Computed values

With r2SCAN, we obtain for MoPdPt$_{4}$ (C2/m) an atomic volume of 15.1 Å3/atom.